Computed values

* Se6 Sn1 Zr2 (P-31m, #162): r²SCAN+rVV10 magnetization M 0.00 μB per atom
* ScNi2Pd4 (Cmmm): r2SCAN (remark: the magnetic order is undecided) max. atomic moment 0.87 μB, μ_0M 0.21 T, absolute spin polarisation at the Fermi level 54 %, energy by which FM order is favored over the best competing order 0.0 meV per magnetic atom
* C1 Fe2 Ge1 Th1 (Cmcm, #63), neutral vacancy on the C sublattice (VC): r2SCAN formation energy of a vacancy of the most electronegative species 1.72 eV, M_tot(with vacancy) − M_tot(pristine) 0.00 μB
* Cu2 O6 Ru1 Zr1 (Ibca, #73): r2SCAN mass density 6.11 g/cm3, energy relative to the most stable decomposition products 128 meV per atom, atomisation energy per atom 5.34 eV atom⁻¹
* B1 In1 S3 (C2/c, #15): r²SCAN+rVV10 ΔE_f -0.59 eV atom⁻¹
* B1 Mn1 Rh1 (Pnma, #62): r2SCAN incompressibility 193 GPa
* Mn2GeWO6 (P-1): r²SCAN+U incompressibility 163 GPa
* N6 Sn1 W2 Zr1 (P1, #1): r²SCAN+rVV10 mass density 9.28 g/cm3, energy relative to the most stable decomposition products 175 meV per atom, atomisation energy per atom 6.08 eV atom⁻¹